SevenNet-0 (machine-learned potential) predicts that beta-beryllium monoxide has a formation energy from the elements of -2.76 eV per atom. Experiment gives BeO (bromellite, P63mc) a formation enthalpy of -609.4 kJ/mol (298.15 K). LDA gives KAgMgS2 (P2/c) (remark: doubtful: it relaxed to a cell whose proportions differ from the given one's by over 8%) a formation energy from the elements of -1.01 eV per atom. GW (G0W0@HSE06) gives α-cristobalite silicon(IV) oxide (+0.5% biaxial strain parallel to (001)) a calculated energy gap of 9.13 eV. When unstrained SiO2 (phase not stated) is measured, the band gap is 9.0 eV (300 K). HSE06 gives Zr2Ag3 (P4/nmm) (+2% biaxial strain parallel to (100)) a V/N of 19.6 Å^3/atom. PBEsol gives MgTiIrGa (F-43m) an average electron effective mass of 0.90 m_0. DSH gives SrGeV2O8 (C2/m) a calculated energy gap of 6.41 eV. r²SCAN+D3(BJ) predicts that HfZrS3Te (P3m1) (+1.5% biaxial strain in (0001), no Poisson relaxation) has a lowest Γ-point phonon frequency excluding acoustic modes (imaginary reported as negative) of 23.27 1/cm. r2SCAN gives Hf4AsC2S (P-6m2) (same cell size and shape as Hf4AuC2S) an intrinsic resistivity at 300 K of 29.7 uOhm cm. PBEsol predicts that Sr2RuAgN (P4/mmm) has a V/N of 21.6 Å^3/atom. HSE06+D3(BJ) gives Te2Se (R3m) (+1.2% biaxial strain parallel to (0001)) a calculated minimum direct band gap of 0.889 eV. PET-OMat-S (machine-learned potential) gives TaNb3Mo4 (Pmmm) (uniaxial [010] strain of -0.8%) a V/N of 16.9 Å^3/atom. BEEF-vdW gives HgZn5S3Se3 (P3m1) a harmonic mean of the directional hole effective masses of 0.299 m_0. PBEsol gives NaBeP (P4/nmm) a single-crystal elastic constant C13 of 26.01 GPa, a single-crystal elastic constant C33 of 76.74 GPa, a single-crystal elastic constant C44 of 36.45 GPa, an isotropic Poisson ratio (VRH) of 0.213, a polycrystalline longitudinal sound velocity of 6.850 km/s and a transverse wave speed c_T in a polycrystalline solid of 4.136 km/s. PET-OMAD-S (machine-learned potential) predicts that TaRu2Ti (Fm-3m) has a polycrystalline longitudinal sound velocity of 5.261 km/s, a transverse wave speed c_T in a polycrystalline solid of 2.522 km/s and a Debye temperature (elastic) of 343.6 K. v2-sregTM gives B2 cadmium monoxide a DOS within ~0.2 eV of E_F of 0.316 states/eV per atom and a mean Fermi velocity ⟨v_F⟩ of 1.460 10⁵ m/s. PET-MAD-S 1.6 (machine-learned potential) predicts that Cu4ZnSn (F-43m) has an incompressibility of 116 GPa.